- amorphous-phase InGaZnO₄, O atom (bonded to 1 In, 1 Ga and 2 Zn at 1.82 to 2.48 Å), sample 4, generated by quenching, no defect introduced: LAK on r2SCAN geometries (remark: such values missed their lab check; a learned potential made the glass) quadrupole coupling C_Q of ¹⁷O -2.10 MHz